Simulation summary

According to HSE, LiIrBiAsO$_{6}$ in R3 has a Hill shear modulus of 49.55 GPa, a Hill Young's modulus E$_{H}$ of 128.0 GPa, an elastic stiffness c11 of 267.1 GPa, an elastic stiffness c12 of 121.4 GPa, an elastic stiffness c13 of 50.79 GPa and an elastic stiffness c33 of 96.52 GPa.